Computed values

formula & symmetry & system & theory & remark & harmonic average of the effective mass of holes over crystal directions [m_0] \\
\hline
Cu1 Ge1 In1 S4 & I4̄, tetragonal & +2.4% biaxial strain in the (001) plane & PBE & doubtful & 1.274 \\